DFT results

crystal; symmetry; functional; bulk modulus [GPa]
manganese aluminum hydride MnAlH6; R-3; PET-OMat-S (machine-learned potential); 20
Zr-Au-Zn compound ZrAuZn2; Fm-3m; hybrid DFT (HSE06); 123
Ba3SrSi2S8; C2; DFT (PBEsol); 35
Rb3BrI2; P-3m1; DFT (PBEsol); 12
La3AsP; C2/m; MACE-MPA-0 (machine-learned potential); 35
tantalum niobium phosphide TaNb2P3; I4_1md; DFT (PBEsol); 208
yttrium titanium boride YTi3B8; P6/mmm; DFT (PBEsol); 234
ZrV2CN2; Imm2; DFT (PBEsol); 282
TiNbPtAl3; Amm2; DFT (PBEsol); 155
PbCd5Te3S3; P1; DFT (PBEsol); 44
AlPSe4; I-4; PET-OMAD-S (machine-learned potential); 19
Ag-In-Ga compound AgInGa2; Pmm2; DFT (PBEsol); 64
InScAl3Sb5; Imm2; DFT (PBEsol); 49
ScHfCu4; P4/mmm; PET-MAD-S 1.6 (machine-learned potential); 117
La2TeH4; R-3m; MACE-MPA-0 (machine-learned potential); 60
Ni-Ag-Zn compound NiAg2Zn3; P4/mmm; DFT (PBEsol); 127
sodium potassium iodide NaK2I3; P-3m1; vdW-DF2; 14
strontium arsenide Sr3As2; P-3m1; N12; 34
GaAl2P2As; I-4m2; GFN1-xTB (tight binding); 68
Hg2Zn3Se4Te; R3m; BEEF-vdW; 43
Zr-Fe-Ga compound ZrFe2Ga; Fm-3m; DFT (PBEsol); 187
La2TaNb3Rh4; C222; DFT (PBEsol); 139
Ta-Nb compound TaNb2; Cmmm; DFT (PBEsol); 191
In4SbP3; P-43m; PET-OMAD-S (machine-learned potential); 57
TaNbCN; P63mc; MACE-MPA-0 (machine-learned potential); 331
strontium gold platinum silicide SrAuPtSi2; I-4m2; DFT (PBEsol); 108
Ga2Al3P4As; Imm2; SevenNet-0 (machine-learned potential); 77
Ca2PdNiZn; Imm2; DFT (PBEsol); 69
Hg3CdSeTe3; Pmm2; PET-MAD-S 1.6+D3(BJ) (machine-learned potential); 43
Ti2TaGeSi5; C2; DFT (PBEsol); 164
NaPtO6I; P312; DFT (PBEsol); 62
Sr2AuAs; Fm-3m; DFT (r2SCAN); 47